Computed values

When Ta2GeSi3 (P4mm) is calculated with DFT-PBEsol, the wavenumber of the lowest-lying optical phonon at the Brillouin zone centre (negative if imaginary) is 130.2 cm-1, the phonon-limited in-plane resistivity ρab at 300 K is 9.460 micro-ohm cm, the 300 K lattice-scattering resistivity along c is 13.09 micro-ohm cm, the electron-phonon coupling strength λ is 0.277 and the 300 K electron mean free path is 13.26 nm. In the lab, TaGe0.5Si1.5 (alloy, P6222) shows a resistivity of 73 μΩ cm (298 K).